Within r2SCAN, ZnNiC4N4 (P4_2/mcm, #132) (at 6 GPa) is found to have a V/N of 14.6 Å³ per atom.

Within r2SCAN, CsRb4H5 (R-3m, #166) is found to have a V/N of 28.1 Å³ per atom.

Within MACE-MPA-0 (machine-learned potential), SnCu2STe2 (P3m1, #156) is found to have a V/N of 21.8 Å³ per atom.

WPtS4 (R-3m, #166) was studied in GFN1-xTB (tight binding) (remark: doubtful: it relaxed to a cell whose proportions differ from the given one's by over 8%), where its V/N equals 17.5 Å³ per atom.

Within PET-MAD-S 1.6 (machine-learned potential), La3C2 (R-3m) (at 5 GPa) is found to have a V/N of 22.2 Å³ per atom.

Within HSE06, NbTaAg2O6 (R3, #146) is found to have a V/N of 12.2 Å³ per atom.

Within MACE-MPA-0 (machine-learned potential), UNaKCl6 (Cm, #8) is found to have a V/N of 35.7 Å³ per atom.

ZnHfO3 (R3c) was studied in PBEsol, where its V/N equals 11.4 Å³ per atom.